Computed values

Calculations on cobalt monogermanide (Pnma) with PBEsol+DMFT yield a largest long-lived d-shell local moment in the paramagnetic state of 0.213 μ_B, a max. d-shell μ_inst of 1.377 μ_B and a ratio of the quasiparticle effective mass to the band mass of 1.440.

Calculations on a germanium-for-boron substitution (Ge_B) (site 1 of 4) in Al3B4N6As (R3m) (6.25% Ge) with SOGGA11 yield an average DOS within approximately ±0.4 eV of the Fermi level of 0.068 states/eV per atom.

With r2SCAN, we obtain for Zn2BiSbN4 (Pmn21) a volume of 14.6 Å³ per atom.

With PBEsol, we obtain for a neutral hafnium monovacancy (V_Hf) in Hf2Co3Si4 (P21/c) (36-atom cell, from the pure elements) a formation energy E_f of 3.93 eV.

Calculations on Fe3Co2Pt7Ni2 (P4/mmm) with r2SCAN yield a c13 of 172.0 GPa, a c33 of 310.8 GPa, a c44 of 115.2 GPa, a largest atomic spin magnetic moment of 3.279 μ_B and a Poisson's ratio (Hill) of 0.313.

Calculations on a neutral strontium monovacancy (V_Sr) in Sr2Ir5Ge4 (Fmmm) (33-atom cell, from the pure elements) with PET-OMat-S (machine-learned potential) yield a formation energy E_f of 3.19 eV.

With r2SCAN+rVV10, we obtain for an antimony-for-tin substitution (Sb_Sn) in PbSnS2 (R-3m) (1 in 7) (remark: doubtful) a substitutional energy of 1.26 eV.

Calculations on potassium bismuth sulfide (P-3m1) with LAK (remark: doubtful: it includes the strain energy of another functional's geometry) yield an E_form of -0.92 eV per atom.